Simulation summary

Task: estimate the r2SCAN+SOC result for tetragonal MoCo3Ga2 (space group P4/mmm).
Answer: magnetocrystalline anisotropy constant 0.29 MJ/m³ and magnetic anisotropy ΔE 0.044 meV per magnetic atom